rutile titanium dioxide [P4$_2$/mnm], Ni$_{Ti}$, charge +2, spin 1, about Cs symmetry, nucleus: Ni with 6 O at 1.85 to 1.87 Å, part of the defect, 1.86 Å from the atom with the most spin | DD-PBE0 on HSE06 geometries (remark: transition-metal guests' couplings missed their lab check; a lower, rearranged state exists; the ground state is unsure; the orbital term is left out, and may be large) | axial ⁶¹Ni hyperfine coupling b (A∥ = a + 2b): -1.99 MHz